At the r²SCAN level, La2Fe2Si2N (C2/m) shows a nearest neighbours (Fe–N) of 1.82 Å, a nearest neighbours (Fe–Si) of 2.35 Å and a nearest neighbours (La–N) of 2.69 Å.

At the r²SCAN level, SrLa2Rh9 (R-3m) shows a nearest neighbours (Rh–Rh) of 2.61 Å, a nearest neighbours (La–Rh) of 3.06 Å and a nearest neighbours (Sr–Rh) of 3.08 Å.

At the r²SCAN level, rhombohedral AsOY2 (R-3m) shows a nearest neighbours (Y–O) of 2.55 Å and a nearest neighbours (Y–As) of 2.78 Å.

At the r²SCAN+rVV10 level, monoclinic Cs3NpRb2S6 (C2/m) shows a nearest neighbours (Np–S) of 2.51 Å, a nearest neighbours (Rb–S) of 3.28 Å and a nearest neighbours (Cs–S) of 3.37 Å.

At the r²SCAN level, rock-salt LuSe shows a nearest neighbours (Lu–Se) of 2.80 Å.

According to r²SCAN, tetragonal CrSi2V5 (P-4m2) has a nearest neighbours (V–V) of 2.30 Å, a nearest neighbours (V–Cr) of 2.32 Å and a nearest neighbours (V–Si) of 2.59 Å.

According to r²SCAN, orthorhombic Cd3O8V2 (Cmce) has a nearest neighbours (V–O) of 1.70 Å and a nearest neighbours (Cd–O) of 2.21 Å.

At the r²SCAN level, tetragonal GaNb2Ta (P4/mmm) shows a nearest neighbours (Nb–Ga) of 2.79 Å and a nearest neighbours (Ta–Nb) of 2.86 Å.

According to r²SCAN+rVV10, monoclinic C6H4Cl3NO2S (P21/c) has a nearest neighbours (C–H) of 1.08 Å, a nearest neighbours (C–C) of 1.38 Å, a nearest neighbours (O–S) of 1.43 Å, a nearest neighbours (C–Cl) of 1.72 Å and a nearest neighbours (N–Cl) of 1.75 Å.

According to r²SCAN, orthorhombic AlBaLa (Cmcm) has a nearest neighbours (Al–Al) of 2.70 Å, a nearest neighbours (La–Al) of 3.31 Å and a nearest neighbours (Ba–Al) of 3.58 Å.

At the r²SCAN+rVV10 level, cubic Br6Fr2Pd (Fm-3m) shows a nearest neighbours (Pd–Br) of 2.49 Å and a nearest neighbours (Fr–Br) of 3.79 Å.

According to r²SCAN+rVV10, rhombohedral BaBiBrCa (R-3m) has a nearest neighbours (Ca–Bi) of 3.19 Å and a nearest neighbours (Ba–Br) of 3.26 Å.

At the r²SCAN level, monoclinic Ir4La3Zr7 (C2/m) shows a nearest neighbours (Zr–Ir) of 2.69 Å, a nearest neighbours (La–Ir) of 3.16 Å and a nearest neighbours (La–Zr) of 3.23 Å.

At the r²SCAN+rVV10 level, monoclinic BiLa4N2Sb2 (C2/m) shows a nearest neighbours (La–N) of 2.19 Å and a nearest neighbours (Bi–Sb) of 3.25 Å.

According to r²SCAN, ZrRh3Al2 (P4/mmm) has a nearest neighbours (Rh–Al) of 2.57 Å and a nearest neighbours (Zr–Rh) of 2.86 Å.

At the r²SCAN level, NaLi2YSb2 (P-3m1) shows a nearest neighbours (Li–Sb) of 2.76 Å, a nearest neighbours (Na–Li) of 2.93 Å and a nearest neighbours (Y–Sb) of 3.20 Å.

At the r²SCAN level, monoclinic GaLa2Ni (P21/m) shows a nearest neighbours (Ni–Ga) of 2.41 Å and a nearest neighbours (La–Ni) of 2.59 Å.

At the r²SCAN level, orthorhombic AuNY3 (Cmcm) shows a nearest neighbours (Y–N) of 2.45 Å and a nearest neighbours (Y–Au) of 3.00 Å.

According to r²SCAN, NaRa2IrO6 (Fm-3m) has a nearest neighbours (Ir–O) of 1.90 Å, a nearest neighbours (Na–O) of 2.30 Å and a nearest neighbours (Ra–O) of 2.98 Å.

According to r²SCAN+rVV10, monoclinic AuBr6Os (C2/m) has a nearest neighbours (Os–Br) of 2.43 Å and a nearest neighbours (Au–Br) of 2.58 Å.

At the r²SCAN level, orthorhombic AgCsF4Rb (Cmcm) shows a nearest neighbours (Ag–F) of 2.13 Å, a nearest neighbours (Cs–F) of 2.88 Å and a nearest neighbours (Rb–F) of 2.88 Å.

At the r²SCAN level, monoclinic B2CuO6Pb2 (P21/c) shows a nearest neighbours (B–O) of 1.37 Å, a nearest neighbours (Cu–O) of 1.92 Å and a nearest neighbours (Pb–O) of 2.42 Å.

According to r²SCAN+U+rVV10, trigonal BiCl6MnRb (P-31c) has a nearest neighbours (Mn–Cl) of 2.55 Å, a nearest neighbours (Bi–Cl) of 2.72 Å and a nearest neighbours (Rb–Cl) of 3.23 Å.

At the r²SCAN level, tetragonal ScYZn6 (P4/mmm) shows a nearest neighbours (Sc–Zn) of 2.73 Å, a nearest neighbours (Zn–Zn) of 2.73 Å and a nearest neighbours (Y–Zn) of 2.85 Å.